Simulation summary

According to r2SCAN shifted to the HSE06 gap, MnPd3O8 [#166] has a refractive index at 589 nm (across c) of 2.88 and a refractive index at 589 nm (along c) of 2.81.